Calculated properties

Calculations on Si on Hf's site next to interstitial H in HfSiO4 in I41/amd (charge 0, spin 1/2, about C1 symmetry) with r2SCAN on HSE06 geometries (remark: this charge is never the stable one) yield a summed spin population Σρ(H) of 0.10 electrons, a summed spin population Σρ(Hf) of 0.01 electrons, a summed spin population Σρ(O) of 0.32 electrons and a summed spin population Σρ(Si) of 0.58 electrons.
With PBEsol on HSE06 geometries, we obtain for a complex of interstitial H and N incorporated on the O sublattice (H_{i}–N_{O}) in bixbyite Y2O3 (charge state +1, total spin 1/2, approximate point group C1) (remark: this charge is never the stable one) a summed spin population Σρ(H) of 0.04 electrons, a summed spin population Σρ(N) of 0.58 electrons, a summed spin population Σρ(O) of 0.36 electrons and a summed spin population Σρ(Y) of 0.02 electrons.